{"formula": "barium strontium titanium oxide (BaSr3Ti4O12)", "sg": "P4/mmm, no. 123", "xc": "r2SCAN+rVV10", "formation enthalpy [eV atom⁻¹]": -3.52}
{"formula": "SbTeS3", "sg": "P21/m", "xc": "r2SCAN+rVV10", "formation enthalpy [eV atom⁻¹]": -0.05}
{"formula": "holmium rhodium germanide (HoRh2Ge2)", "sg": "I4/mmm, no. 139", "xc": "r2SCAN", "formation enthalpy [eV atom⁻¹]": -0.95}
{"formula": "Li3AuTl2", "sg": "Cm", "case": "no spin", "xc": "r2SCAN", "formation enthalpy [eV atom⁻¹]": -0.30}
{"formula": "Ca3RhC4", "sg": "C2/m", "xc": "r2SCAN", "formation enthalpy [eV atom⁻¹]": -0.29}
{"formula": "ScMn4Al8", "sg": "I4/mmm", "xc": "r2SCAN", "formation enthalpy [eV atom⁻¹]": -0.34}
{"formula": "calcium titanium oxide (Ca2TiO4)", "sg": "Pbca, no. 61", "xc": "HSE06", "formation enthalpy [eV atom⁻¹]": -3.18}
{"formula": "Ti3SnO8", "sg": "P2", "xc": "r2SCAN", "formation enthalpy [eV atom⁻¹]": -2.94}
{"formula": "silver beryllium tin sulfide (Ag2BeSnS4)", "sg": "I-42m, no. 121", "xc": "r2SCAN", "formation enthalpy [eV atom⁻¹]": -0.51}
{"formula": "Hf3CBi", "sg": "Pm-3m, no. 221", "xc": "r2SCAN+rVV10", "formation enthalpy [eV atom⁻¹]": -0.26}
{"formula": "Zn2SiO4 phase III", "xc": "r2SCAN", "formation enthalpy [eV atom⁻¹]": -2.25, "experimental value": "Zn2SiO4 (willemite, R-3): formation enthalpy = -1584 kJ/mol (298 K)"}
{"formula": "vanadium cobalt arsenide (VCoAs)", "sg": "Pnma, no. 62", "xc": "PBEsol", "formation enthalpy [eV atom⁻¹]": -0.49}
{"formula": "barium magnesium oxide (Ba2MgO3)", "sg": "C2/c, no. 15", "xc": "HSE06", "formation enthalpy [eV atom⁻¹]": -2.61}
{"formula": "ScNi4Zn8", "sg": "I4/mmm", "xc": "r2SCAN", "formation enthalpy [eV atom⁻¹]": -0.29}
{"formula": "Mg5SeS4", "sg": "C2/m, no. 12", "xc": "r2SCAN", "formation enthalpy [eV atom⁻¹]": -1.63}
{"formula": "NaGaTe2", "sg": "I4/mcm", "xc": "HSE06", "formation enthalpy [eV atom⁻¹]": -0.70}
{"formula": "LiAsF6", "sg": "R-3, no. 148", "xc": "r2SCAN+rVV10", "formation enthalpy [eV atom⁻¹]": -2.63}
{"formula": "Co2CuGe2", "sg": "Pmma", "xc": "r2SCAN", "formation enthalpy [eV atom⁻¹]": -0.06}
{"formula": "L10 AlMn", "xc": "r2SCAN", "formation enthalpy [eV atom⁻¹]": -0.32, "experimental value": "AlMn (phase not stated): formation enthalpy = -43.4 kJ/mol"}
{"formula": "InMg2SbN4", "sg": "Pmn21, no. 31", "xc": "r2SCAN+rVV10", "formation enthalpy [eV atom⁻¹]": -0.49}
{"formula": "aluminum chromium oxide (Al3CrO6)", "sg": "R3, no. 146", "xc": "r2SCAN+U", "formation enthalpy [eV atom⁻¹]": -3.13}
{"formula": "Ga2SbP", "sg": "I-42d, no. 122", "xc": "r2SCAN+rVV10", "formation enthalpy [eV atom⁻¹]": -0.33}
{"formula": "HfVBr6", "sg": "P-31m", "xc": "r2SCAN+U", "formation enthalpy [eV atom⁻¹]": -1.44}
{"formula": "MnAg2SiSe4", "sg": "Pc, no. 7", "xc": "r2SCAN", "formation enthalpy [eV atom⁻¹]": -0.50}